Zr6In2N (zirconium indium nitride) (Fm-3m), (110) facet, outermost layer a half layer of Zr, subsurface Zr2In2N
functional: DFT-r2SCAN
surface energy: 1.8 J/m2

Ti3Sn7O20 (titanium tin oxide) (Cmmm), Al at the Ti position (AlTi), 2a position with (x, y, z) = (0, 0, 0)
functional: DFT-HSE06
remark: further charges may be stable
transition level above valence band (0/-1): 0.56 eV
transition level below conduction band (0/-1): 3.14 eV

Li3DySb2 (P-3m1), Te on Sb's site, in the growth that favours it most
functional: r2SCAN with HSE06 band edges
formation energy with Fermi level at valence band top (charge +1): 0.14 eV
formation energy with Fermi level at valence band top (charge 0): 0.26 eV

alpha-BaCu2Se2, Cu monovacancy (VCu), on the 4c site with fractional coordinates (0.06, 0.25, 0.89)
functional: r2SCAN with HSE06 band edges
transition level above valence band (0/-1): 0.03 eV
transition level below conduction band (0/-1): 1.66 eV